{"formula": "Yb4As2O", "sg": "I4/mmm", "xc": "HSE06+BSE", "median energy of optical excitations [eV]": 3.979}
{"formula": "double perovskite Ba2YSbO6", "xc": "mBJ", "median energy of optical excitations [eV]": 10.17}
{"formula": "GeHfO3", "sg": "Pm-3m", "xc": "rev-vdW-DF2+U", "median energy of optical excitations [eV]": 4.435}
{"formula": "KNaPo", "sg": "P4/nmm", "xc": "Hartree-Fock", "median energy of optical excitations [eV]": 10.35}
{"formula": "CaGeP2O8", "sg": "C2/c", "xc": "r2SCAN meta-GGA", "median energy of optical excitations [eV]": 12.56}
{"formula": "2H-WTe2", "case": "under 4 GPa", "xc": "HSE06 hybrid DFT", "median energy of optical excitations [eV]": 4.175}
{"formula": "strontium hafnium lead oxide (SrHfPb2O6)", "sg": "F-43m", "case": "using the CaHfPb2O6 cell parameters", "xc": "DFT (PBEsol)", "median energy of optical excitations [eV]": 6.237}
{"formula": "ordered ZrAuAl0.25Ga0.75", "sg": "P-43m", "case": "+2% strain applied along the [001] axis", "xc": "r2SCAN meta-GGA", "median energy of optical excitations [eV]": 2.655, "energy relative to the unstrained structure [meV atom⁻¹]": 2.647, "uniaxial tensile stress (negative in compression) [GPa]": 2.119}
{"formula": "calcium gallium oxide (Ca2Ga2O5)", "sg": "Ima2", "xc": "r2SCAN meta-GGA", "median energy of optical excitations [eV]": 9.666}
{"formula": "SbGaO2Se", "sg": "P4mm", "case": "(001) biaxial strain, ε = -1.5%", "xc": "HSE06+BSE", "median energy of optical excitations [eV]": 4.740}
{"formula": "intermetallic CsSrBi", "sg": "P4/nmm", "case": "under 1 GPa", "xc": "HLE16", "median energy of optical excitations [eV]": 3.771}
{"formula": "Na2TeF6", "sg": "P-31m", "case": "P-31m atomic arrangement with 33% mixed pairs", "xc": "DSH", "remark": "doubtful: the k-mesh, or the interpolation on it, may be too coarse", "median energy of optical excitations [eV]": 10.17}